Within a model fitted to full electron-phonon transport (PBEsol, on bands fitted to HSE06's, with spin-orbit coupling), CdI2-type hafnium diselenide (carriers: holes) is found to have a maximum p-type power factor of 8 μW/(cm K²). Ag3Tm3Sb4 [I-43d, no. 220] (carriers: holes) was studied in a model fitted to full electron-phonon transport (PBEsol, on bands fitted to HSE06's), where its maximum p-type power factor equals 21 μW/(cm K²). thorium(IV) phosphide [I-43d, no. 220] (carriers: holes) was studied in a model fitted to full electron-phonon transport (PBEsol, on bands fitted to HSE06's, with spin-orbit coupling), where its maximum p-type power factor equals 25 μW/(cm K²). Within a model fitted to full electron-phonon transport (PBEsol, on bands fitted to HSE06's, with spin-orbit coupling), Th3As4 [I-43d, no. 220] (carriers: holes) is found to have a maximum p-type power factor of 24 μW/(cm K²).